Simulation summary

[HSE06-D3(BJ)//r²SCAN+rVV10] β-Si3N4(0001) with 6.0 NH2 and 6.0 NH per nm², etch step (*N)2Si(OH)2 + H2O(g) + H2O(g) → (*N)Si(OH)3 + *NH + H2O(g) (H2O breaking the Si-N back bond, with a second H2O as the proton's relay; once the site has reacted with 1 H2O; the site also has a dative bond to *NH2), 1.50 nm² cell (remark: not checked against measurements; other bonds change too): rxn energy (sep. reactants → sep. products, best site found) = -1.47 eV
[harmonic transition-state theory on RPBE//rev-vdW-DF2] reaction RhCp(CO)* → Rh(Cp)* + CO* on Rh(111) (remark: an adsorbate's ring lies on the surface, and has nearly left its metal): log10 of the forward rate coefficient in s⁻¹ at 200 °C = 13.0, log10 of the forward rate coefficient in s⁻¹ at 300 °C = 13.1, log10 of the forward rate coefficient in s⁻¹ at 400 °C = 13.1